Simulation summary

1. sinoite (disilicon dinitride oxide), Sn_{Si}, charge -1, spin 1/2, about C1 symmetry, nucleus: Si with 1 O at 1.61 Å and 3 N at 1.66 to 1.75 Å, 3.07 Å from the atom with the most spin: DFT-HSE06 (remark: this charge is never the stable one; the isotropic part lacks core polarization) smallest-magnitude principal value of the ²⁹Si hyperfine tensor 2.76 MHz, ²⁹Si principal hyperfine coupling constant (intermediate in magnitude) 6.52 MHz, largest-magnitude principal value of the ²⁹Si hyperfine tensor 7.48 MHz
2. transition state of the gas-phase protolysis Pt(MeCp)(CH3)3 + HCOOH → Pt(HCOO)(CH3)3 + MeCpH, singlet path; MeCpH: 1-methylcyclopentadiene: ωB97X-D3(BJ) length of the breaking Pt–C bond 2.38 Å, Mayer bond order (MBO) of the Pt–C bond being broken 0.69, length of the breaking H–O bond 1.23 Å, Mayer bond order (MBO) of the H–O bond being broken 0.44, r(Pt–O) for the bond being formed 2.20 Å, Mayer's bond order for the nascent platinum-oxygen bond 0.33
3. methylated amorphous SiO2 with 2.8 × 10¹⁴ Si-CH3/cm² and 1.4 × 10¹⁴ OH/cm² (SiOCH model), reaction [C2H3O2]* + CoCp2 → C5H5* + [C2H3O2]Co(C5H5) (CoCp2 = bis(cyclopentadienyl)cobalt) at a full inhibitor layer of acetic acid (bound by AcOH + OH* → C2H3O2* + H2O; 0.7 per nm²), 1.45 nm² cell: optB88-vdW//r²SCAN+rVV10 (remark: not checked against measurements; one patch of a glass that a learned potential made; the by-product is still bonded; the slab may have a lower form) energy change on going from the separated reactants to an intermediate that retains the by-product 0.88 eV
4. amorphous InGaZnO4 (cooled at 270 K/ps), O atom (bonded to 2 In and 1 Ga; 2.99 Å from the defect) at interstitial H (charge -1; as H on metal; nearest metals In at 1.9 Å, In at 1.9 Å, Zn at 2.9 Å, Ga at 3.1 Å and Zn at 3.7 Å): DFT-r2SCAN (remark: such values missed their lab check; a learned potential made the glass; usually not the lowest form at this charge) ¹⁷O QCC (C_Q) 5.53 MHz, quadrupolar asymmetry 0.85